Calculated properties

We ran DFT-LDA on a neutral Si-on-Mo antisite (Si_Mo) in MoSiC2 [P-4m2] (calculated in a cell of 32 atoms) and found that its average DOS within approximately ±0.4 eV of the Fermi level is 0.617 states/eV per atom.